First-principles data

LaTh3Fe8Ge8 (P4/mmm) by DFT (r2SCAN) → total magnetic moment per atom 0.00 μB per atom
TiCrGe (I4/mmm) by DFT (r2SCAN) → maximum local magnetic moment 2.81 μB, magnetization 0.00 T, abs((N_↑ − N_↓)/(N_↑ + N_↓)) at E_F 0.00 %, min(E_non-FM) − E_FM -281 meV per magnetic atom
FeNiAs (P4/nmm) by DFT (r2SCAN) → mass per unit volume 8.13 g/cm³, energy relative to competing phases 77 meV/atom, total density of states (TDOS) at E_F 0.69 per eV per atom
Si3S7 (P-3m1) by r²SCAN+rVV10 → ΔE_f -0.59 eV atom⁻¹
Cu₂MnGeO₄ (C222) by r²SCAN+U → total magnetic moment per atom 0.00 μB per atom
Cu₃Ga₅P₂Se₆ (I4̄3m) by r²SCAN+rVV10 → average volume per atom 21.1 Å3/atom
Ge₃As₄ (P4̄3m) by r²SCAN+rVV10 → calculated smallest direct gap 0.42 eV
PtGaAlO₅ (P2/m) by DFT (r2SCAN) → total magnetic moment per atom 0.00 μB per atom